Computed values

* PrCd3O5 (space group R-3m, No. 166): DFT (r2SCAN) (remark: 4f moments left out; the magnetic order is undecided) net magnetic moment μ 0.11 μB per atom
* SbTeI (space group C2/m): r2SCAN+rVV10 net magnetic moment μ 0.00 μB per atom
* Cu3MgSi4O12 (space group Pmna, No. 53): r2SCAN+U (remark: the magnetic order is undecided) net magnetic moment μ 0.00 μB per atom
* Nb5Co4Ge (space group R3m): DFT (r2SCAN) net magnetic moment μ 0.50 μB per atom